crystal	symmetry	theory	remark	result
Mo₂ReSSe₅	Cm, #8	rev-vdW-DF2	-	density of states within about 0.2 eV of the Fermi energy 0.470 states/eV per atom
C₄H₄N₆S₂	C2/c, #15	rVV10	doubtful: two programs disagree under rVV10	CBM effective mass 5.70 m_0